DFT results

formula  symmetry  system  functional  remark  result
monoclinic GaAlSb2  Pm  -  PBEsol  -  d_min(Ga–first shell) 2.643 Å; longest Ga bond length in the first coordination shell 2.658 Å
monoclinic GeSi5C5Sn  Cm  -  MACE-MPA-0 (machine-learned potential)  -  bulk modulus 145 GPa
monoclinic Zr3Si3N8  Pm  at the lattice parameters of Ge3Si3N8  MS2  -  calculated band gap 2.2 eV
trigonal InGaN2  P3m1  (0001) biaxial strain, ε = +0.75%  r²SCAN  -  lowest zone-centre optic mode frequency (negative when imaginary) 111.3 1/cm
RuNiAl2  P4/mmm  -1% biaxial strain in the (001) plane  PBEsol  -  lattice parameter a 2.942 Å; lattice constant c 5.721 Å; density 7.169 g/cm^3; avg. NN distance rNN 2.522 Å; d_min(Ru–first shell) 2.530 Å; longest Ru bond length in the first coordination shell 2.942 Å
CuPt-ordered InGaSb2  R3m  P = 2 GPa  PBEsol  -  atomic volume 30 A^3/atom
monoclinic GaAl2Sb3  Cc  -  PBEsol  -  calculated band gap 0.9 eV
W2VS3Se3  -  2D slab  PBE  doubtful  work function 5.6 eV
trigonal In3GaSe3S  P3m1  (0001) biaxial strain, ε = -1.5%  r2SCAN+rVV10  -  direction-averaged hole mass mh (harmonic mean) 0.311 m_0; energy relative to the unstrained structure 3.822 meV/atom; ⟨σ∥⟩ (tension positive) -1.530 GPa
rhombohedral MgZn4S5  R3m  P = 16 GPa  LDA  -  calculated smallest direct gap 2.828 eV
cubic Hf3CrN4  Pm-3m  -  r²SCAN  -  magnetization M 0.4 μB per atom
tetragonal NiFe7N2  P4/mmm  -  PBE  -  atomic volume 11 A^3/atom
tetragonal Ba2LaVO6  I4/m  -  PBEsol  -  atomic volume 15 A^3/atom
cubic In4Sb3P  P-43m  -  AM05  -  atomic volume 33 A^3/atom
orthorhombic HfTa  Cmmm  at the lattice parameters of TiTa  PBEsol  -  avg. NN distance rNN 2.807 Å; mean bond length between the Hf site and its 8 nearest neighbours 2.808 Å
monoclinic Ta3W3C5  Cm  -  r²SCAN  -  N(E) within ~0.4 eV of EF 0.358 states/eV per atom